DFT results

Task: estimate the PBEsol result for MgLi2TiSe4 (space group I-4).
Answer: static dielectric constant 9.1

Q: What does PBEsol give for NbNiGe (space group P63mc) (remark: without LO-TO splitting)?
A: The highest zone-center phonon is 275 cm⁻¹.